Within MACE-MPA-0 (machine-learned potential), a neutral Rh vacancy (9-fold site) in HfRhSn in P-62c, No. 190 (36-atom supercell, referenced to the pure elements) is found to have a defect formation energy of 2.0 eV. A neutral Mg vacancy in MgPd<sub>4</sub>Zn<sub>3</sub> in P4/mmm, No. 123 (32-atom supercell, referenced to the pure elements) was studied in DFT-r2SCAN, where its defect formation energy equals 2.1 eV. Within DFT-PBEsol, a neutral Si vacancy (site 1 of 5) in Ge6Si5C in Pm (72-atom cell, from the pure elements) (remark: doubtful: a label or description may not fit the structure that was computed) is found to have a defect formation energy of 1.7 eV. A neutral Pt vacancy in Zr<sub>3</sub>Pt<sub>4</sub>Sb<sub>4</sub> in I-42m, No. 121 (33-atom supercell, referenced to the pure elements) was studied in MACE-MPA-0 (machine-learned potential), where its defect formation energy equals 2.4 eV. A neutral interstitial C atom in La<sub>2</sub>H<sub>5</sub> in I4<sub>1</sub>/amd, No. 141 (28-atom cell, H-rich growth conditions) was studied in SevenNet-l3i5 (machine-learned potential), where its defect formation energy equals 1.2 eV. A neutral O interstitial in Zr3CoPtNiAl3 in P3 (27-atom cell, from the pure elements) was studied in DFT-HSE06 (remark: doubtful: it includes the strain energy of another functional's geometry), where its defect formation energy equals -1.9 eV. A neutral F interstitial in BiIn2Sb3Te9 in P1 (30-atom cell, from the pure elements) was studied in HSE06+D3(BJ) (remark: doubtful: it includes the strain energy of another functional's geometry), where its defect formation energy equals -2.4 eV. Neutral antisite S on the Br sublattice in a sheet of ZrS<sub>2</sub>Br<sub>2</sub> (30-atom supercell, referenced to the pure elements) was studied in DFT-PBEsol, where its defect formation energy equals 1.9 eV. Within BEEF-vdW, neutral antisite Hf on the Rh sublattice in Hf<sub>3</sub>Rh<sub>3</sub>Ni<sub>2</sub>B in P-62m, No. 189 (27-atom supercell, referenced to the pure elements) (remark: doubtful: it includes the strain energy of another functional's geometry) is found to have a defect formation energy of 2.2 eV. Neutral antisite Os on the Cl sublattice in a sheet of OsO<sub>2</sub>Cl<sub>2</sub> (20-atom supercell, referenced to the pure elements) was studied in r2SCAN+SOC (remark: doubtful), where its defect formation energy equals 4.1 eV. A neutral In vacancy in V<sub>6</sub>MnIn in Pm-3, No. 200 (32-atom supercell, referenced to the pure elements) was studied in MACE-MPA-0 (machine-learned potential), where its defect formation energy equals 1.6 eV. Within SCAN+rVV10, a neutral B interstitial in SrAu3In3 in Pmmn (28-atom cell, from the pure elements) (remark: doubtful: it includes the strain energy of another functional's geometry) is found to have a defect formation energy of 1.9 eV.